At the LAK on r²SCAN geometries level, the metal with the most spin at an O vacancy holding one H (charge 0; with one electron trapped on metals) in amorphous gallium zinc oxide with an atomic Ga:Zn ratio of 1:5 (remark: not checked against measurements; a learned potential made the glass; the isotropic part lacks core polarization; such forms are almost never the stable ones; most sites may ionize in a larger cell) shows an isotropic ⁶⁷Zn hyperfine coupling (mean over 5 sites where that is Zn) of 397 MHz, an isotropic ⁶⁷Zn hyperfine coupling (lowest of 5 sites where that is Zn) of 342 MHz, an isotropic ⁶⁷Zn hyperfine coupling (highest of 5 sites where that is Zn) of 532 MHz and a scatter (1σ) of the isotropic ⁶⁷Zn hyperfine coupling (over 5 sites where that is Zn) of 78 MHz.

At the r2SCAN level, a Zn atom (neighbours O at 1.87, 1.91 and 1.92 Å; H at 1.76 Å; nearest metal Zn at 2.81 Å; 1.76 Å from the defect) at interstitial H (charge 0; as H on metal; nearest metals Zn at 1.7 Å, Zn at 1.8 Å, Ga at 2.6 Å, Ga at 3.3 Å and Zn at 3.3 Å) in amorphous InGaZnO4 of low density (5.53 g/cm³) (remark: a learned potential made the glass; the isotropic part lacks core polarization; this form is never the stable one in HSE06) shows an isotropic ⁶⁷Zn hyperfine coupling of -35.5 MHz, a principal ⁶⁷Zn hyperfine value (smallest in size) of -20.9 MHz, a principal ⁶⁷Zn hyperfine value (middle in size) of -36.4 MHz and a principal ⁶⁷Zn hyperfine value (largest in size) of -49.2 MHz.

According to r2SCAN, a Zn atom (neighbours O at 1.95, 1.97, 1.97 and 1.98 Å; nearest metal Zn at 2.85 Å; 3.56 Å from the defect) at interstitial H (charge 0; as H on metal; nearest metals Zn at 1.7 Å, Zn at 1.9 Å, Ga at 2.9 Å, Zn at 3.6 Å and Ga at 3.7 Å) in amorphous gallium zinc oxide with an atomic Ga:Zn ratio of 1:2 (remark: a learned potential made the glass; the structure isn't a minimum in HSE06; the isotropic part lacks core polarization; this form is never the stable one in HSE06) has an isotropic ⁶⁷Zn hyperfine coupling of -4.2 MHz, a principal ⁶⁷Zn hyperfine value (smallest in size) of -3.7 MHz, a principal ⁶⁷Zn hyperfine value (middle in size) of -3.9 MHz and a principal ⁶⁷Zn hyperfine value (largest in size) of -4.9 MHz.

According to LAK on r²SCAN geometries, a Zn atom (neighbours O at 1.89, 2.04 and 2.09 Å; nearest metal Zn at 2.56 Å; 2.07 Å from the defect) at an O vacancy (charge +1; the missing O was bonded to 1 In, 1 Ga and 2 Zn; nearest metals Zn at 1.8 Å, Zn at 2.1 Å, In at 2.1 Å, Ga at 2.4 Å and Zn at 3.5 Å) in amorphous InGaZnO_x (In/Ga/Zn molar ratio 1/1/2) (remark: not checked against measurements; a learned potential made the glass; it may ionize in a larger cell; the isotropic part lacks core polarization; this form is never the stable one in HSE06) has an isotropic ⁶⁷Zn hyperfine coupling of 203 MHz, a principal ⁶⁷Zn hyperfine value (smallest in size) of 191 MHz, a principal ⁶⁷Zn hyperfine value (middle in size) of 194 MHz and a principal ⁶⁷Zn hyperfine value (largest in size) of 223 MHz.

At the r2SCAN level, a Zn atom (neighbours O at 1.94, 1.94 and 1.98 Å; nearest metal Zn at 2.93 Å; 1.85 Å from the defect) with the most spin in its sphere at an O vacancy (charge +1; the missing O was bonded to 1 In and 3 Zn; nearest metals Zn at 1.9 Å, Zn at 2.0 Å, Zn at 2.4 Å, In at 2.6 Å and Zn at 3.1 Å) in amorphous indium zinc oxide with an atomic In:Zn ratio of 1:3 (remark: not checked against measurements; a learned potential made the glass; it may ionize in a larger cell; the isotropic part lacks core polarization; this form is never the stable one in HSE06) shows an isotropic ⁶⁷Zn hyperfine coupling of 158 MHz, a principal ⁶⁷Zn hyperfine value (smallest in size) of 151 MHz, a principal ⁶⁷Zn hyperfine value (middle in size) of 153 MHz and a principal ⁶⁷Zn hyperfine value (largest in size) of 169 MHz.

At the LAK on r²SCAN geometries level, a Zn atom (neighbours O at 1.94, 1.97, 2.00 and 2.45 Å; H at 1.66 Å; nearest metal Zn at 2.68 Å; 1.66 Å from the defect) at interstitial H (charge 0; as H on metal; nearest metals Zn at 1.7 Å, In at 2.2 Å, Zn at 2.3 Å, In at 2.6 Å and Zn at 2.9 Å) in amorphous indium zinc oxide with an atomic In:Zn ratio of 1:1 (remark: a learned potential made the glass; the structure isn't a minimum in HSE06; the isotropic part lacks core polarization; this form is never the stable one in HSE06) shows an isotropic ⁶⁷Zn hyperfine coupling of -31.8 MHz, a principal ⁶⁷Zn hyperfine value (smallest in size) of -13.4 MHz, a principal ⁶⁷Zn hyperfine value (middle in size) of -30.6 MHz and a principal ⁶⁷Zn hyperfine value (largest in size) of -51.3 MHz.

At the HSE06 on r²SCAN geometries level, a Zn atom (neighbours O at 1.83, 1.89 and 2.00 Å; H at 1.69 Å; nearest metal Zn at 2.65 Å; 1.69 Å from the defect) at an O vacancy holding two H (charge +1; as two H on metals; the missing O was bonded to 2 In, 1 Ga and 1 Zn; nearest metals In at 2.1 Å, In at 2.1 Å, Ga at 2.3 Å, Zn at 2.8 Å and Ga at 3.3 Å) in amorphous InGaZnO_x (In/Ga/Zn molar ratio 3/1/2) (remark: a learned potential made the glass; the isotropic part lacks core polarization; this form is never the stable one in HSE06) shows an isotropic ⁶⁷Zn hyperfine coupling of -68.7 MHz, a principal ⁶⁷Zn hyperfine value (smallest in size) of -48.1 MHz, a principal ⁶⁷Zn hyperfine value (middle in size) of -68.6 MHz and a principal ⁶⁷Zn hyperfine value (largest in size) of -89.2 MHz.

According to r2SCAN, a Zn atom (neighbours O at 1.89, 1.95, 1.97 and 1.99 Å; nearest metal In at 2.88 Å; 6.0 Å from the defect) at an O vacancy holding one H (charge 0; as H on metal; the missing O was bonded to 1 Ga and 3 Zn; nearest metals Zn at 1.5 Å, Ga at 2.1 Å, Zn at 2.6 Å, Zn at 3.1 Å and Ga at 3.2 Å) in amorphous InGaZnO_x (In/Ga/Zn molar ratio 1/3/6) (remark: not checked against measurements; a learned potential made the glass; the isotropic part lacks core polarization; this form is never the stable one in HSE06) has an isotropic ⁶⁷Zn hyperfine coupling of 10.0 MHz, a principal ⁶⁷Zn hyperfine value (smallest in size) of 9.0 MHz, a principal ⁶⁷Zn hyperfine value (middle in size) of 9.3 MHz and a principal ⁶⁷Zn hyperfine value (largest in size) of 11.5 MHz.

According to r2SCAN, a Zn atom (neighbours O at 1.92, 1.97, 2.10 and 2.38 Å; H at 1.78 Å; nearest metal Zn at 2.72 Å; 1.78 Å from the defect) at interstitial H (charge 0; as H on metal; nearest metals Zn at 1.8 Å, Ga at 2.6 Å, Zn at 2.8 Å, In at 2.8 Å and In at 3.1 Å) in amorphous In-Ga-Zn oxide (In:Ga:Zn = 4:2:3) (remark: a learned potential made the glass; the structure isn't a minimum in HSE06; the isotropic part lacks core polarization; this form is never the stable one in HSE06) has an isotropic ⁶⁷Zn hyperfine coupling of 14.1 MHz, a principal ⁶⁷Zn hyperfine value (smallest in size) of 1.5 MHz, a principal ⁶⁷Zn hyperfine value (middle in size) of 11.3 MHz and a principal ⁶⁷Zn hyperfine value (largest in size) of 29.5 MHz.

According to r2SCAN, a Zn atom (neighbours O at 1.88, 1.92, 2.00 and 2.12 Å; nearest metal Ga at 2.81 Å; 7.08 Å from the defect) at an O vacancy holding one H (charge 0; as H on metal; the missing O was bonded to 2 Ga and 1 Zn; nearest metals Zn at 1.8 Å, Ga at 1.8 Å, Ga at 2.4 Å, Ga at 3.0 Å and Ga at 3.3 Å) in amorphous Ga-Zn oxide (Ga:Zn = 2:1) (remark: not checked against measurements; a learned potential made the glass; the isotropic part lacks core polarization; this form is never the stable one in HSE06) has an isotropic ⁶⁷Zn hyperfine coupling of 18.9 MHz, a principal ⁶⁷Zn hyperfine value (smallest in size) of 18.2 MHz, a principal ⁶⁷Zn hyperfine value (middle in size) of 18.3 MHz and a principal ⁶⁷Zn hyperfine value (largest in size) of 20.2 MHz.

According to LAK on r²SCAN geometries, a Zn atom (neighbours O at 1.91, 1.97 and 2.00 Å; H at 1.64 Å; nearest metal Zn at 2.72 Å; 1.64 Å from the defect) at an O vacancy holding one H (charge 0; as H on metal; the missing O was bonded to 1 In and 3 Zn; nearest metals Zn at 2.0 Å, Zn at 2.2 Å, Zn at 2.3 Å, In at 2.4 Å and Zn at 2.7 Å) in amorphous indium zinc oxide with an atomic In:Zn ratio of 1:2 (remark: not checked against measurements; a learned potential made the glass; it may ionize in a larger cell; the isotropic part lacks core polarization; this form is never the stable one in HSE06) has an isotropic ⁶⁷Zn hyperfine coupling of 12.2 MHz, a principal ⁶⁷Zn hyperfine value (smallest in size) of 11.0 MHz, a principal ⁶⁷Zn hyperfine value (middle in size) of 11.3 MHz and a principal ⁶⁷Zn hyperfine value (largest in size) of 14.4 MHz.

According to r2SCAN, a Zn atom (neighbours O at 1.99, 2.01, 2.11, 2.12 and 2.30 Å; nearest metal Zn at 3.00 Å; 3.66 Å from the defect) at interstitial H (charge 0; as H on metal; nearest metals Zn at 1.7 Å, Zn at 1.8 Å, Ga at 3.1 Å, Ga at 3.2 Å and Zn at 3.7 Å) in amorphous In-Ga-Zn oxide (In:Ga:Zn = 1:1:4) (remark: a learned potential made the glass; the structure isn't a minimum in HSE06; the isotropic part lacks core polarization; this form is never the stable one in HSE06) has an isotropic ⁶⁷Zn hyperfine coupling of -6.0 MHz, a principal ⁶⁷Zn hyperfine value (smallest in size) of -4.7 MHz, a principal ⁶⁷Zn hyperfine value (middle in size) of -6.2 MHz and a principal ⁶⁷Zn hyperfine value (largest in size) of -7.1 MHz.

At the r2SCAN level, a Zn atom (neighbours O at 1.93, 1.99, 2.06, 2.11 and 2.14 Å; nearest metal Ga at 2.81 Å; 4.71 Å from the defect) at an O vacancy (charge +1; the missing O was bonded to 2 Ga and 1 Zn; nearest metals Ga at 1.6 Å, Zn at 1.9 Å, Ga at 2.5 Å, Ga at 3.0 Å and In at 3.5 Å) in amorphous InGaZnO_x (In/Ga/Zn molar ratio 1/3/2) (remark: not checked against measurements; a learned potential made the glass; it may ionize in a larger cell; the isotropic part lacks core polarization; this form is never the stable one in HSE06) shows an isotropic ⁶⁷Zn hyperfine coupling of 24.7 MHz, a principal ⁶⁷Zn hyperfine value (smallest in size) of 24.0 MHz, a principal ⁶⁷Zn hyperfine value (middle in size) of 24.2 MHz and a principal ⁶⁷Zn hyperfine value (largest in size) of 25.8 MHz.

At the r2SCAN level, a Zn atom (neighbours O at 1.91, 2.00 and 2.08 Å; nearest metal Ga at 2.77 Å; 3.38 Å from the defect) at an O vacancy holding one H (charge 0; as H on metal; the missing O was bonded to 3 Ga; nearest metals Ga at 1.8 Å, Ga at 1.9 Å, Ga at 2.8 Å, Ga at 2.9 Å and Zn at 3.4 Å) in amorphous gallium zinc oxide with an atomic Ga:Zn ratio of 5:1 (remark: not checked against measurements; a learned potential made the glass; the structure isn't a minimum in HSE06; the isotropic part lacks core polarization; this form is never the stable one in HSE06) shows an isotropic ⁶⁷Zn hyperfine coupling of 275 MHz, a principal ⁶⁷Zn hyperfine value (smallest in size) of 264 MHz, a principal ⁶⁷Zn hyperfine value (middle in size) of 266 MHz and a principal ⁶⁷Zn hyperfine value (largest in size) of 293 MHz.

At the LAK on r²SCAN geometries level, a Zn atom (neighbours O at 1.93, 1.93, 1.94 and 2.05 Å; H at 1.69 Å; nearest metal Zn at 2.74 Å; 1.69 Å from the defect) at interstitial H (charge 0; as H on metal; nearest metals Zn at 1.7 Å, In at 2.1 Å, Zn at 2.6 Å, In at 2.8 Å and In at 3.0 Å) in amorphous In-Ga-Zn oxide (In:Ga:Zn = 2:1:1) (remark: a learned potential made the glass; the structure isn't a minimum in HSE06; the isotropic part lacks core polarization; this form is never the stable one in HSE06) shows an isotropic ⁶⁷Zn hyperfine coupling of -42.5 MHz, a principal ⁶⁷Zn hyperfine value (smallest in size) of -23.8 MHz, a principal ⁶⁷Zn hyperfine value (middle in size) of -37.7 MHz and a principal ⁶⁷Zn hyperfine value (largest in size) of -66.2 MHz.

According to LAK on r²SCAN geometries, a Zn atom (neighbours O at 1.92, 1.93 and 2.04 Å; nearest metal In at 2.88 Å; 1.83 Å from the defect) at an O vacancy (charge +1; the missing O was bonded to 3 In and 1 Zn; nearest metals Zn at 1.8 Å, In at 2.3 Å, In at 2.5 Å, In at 2.8 Å and In at 2.9 Å) in amorphous InGaZnO_x (In/Ga/Zn molar ratio 5/1/6) (remark: not checked against measurements; a learned potential made the glass; it may ionize in a larger cell; the isotropic part lacks core polarization; this form is never the stable one in HSE06) has an isotropic ⁶⁷Zn hyperfine coupling of 218 MHz, a principal ⁶⁷Zn hyperfine value (smallest in size) of 209 MHz, a principal ⁶⁷Zn hyperfine value (middle in size) of 211 MHz and a principal ⁶⁷Zn hyperfine value (largest in size) of 235 MHz.